First-principles data

Within r2SCAN meta-GGA, Sn2PtRh (Pmc21) is found to have a R at λ = 450 nm of 50 %, a R at λ = 550 nm of 52 %, a R at λ = 633 nm of 55 % and a R at λ = 650 nm of 55 %.

Zn4La3Ge4 (C2/m) was studied in r2SCAN meta-GGA, where its R at λ = 450 nm equals 52 %, its R at λ = 550 nm equals 50 %, its R at λ = 633 nm equals 50 % and its R at λ = 650 nm equals 50 %.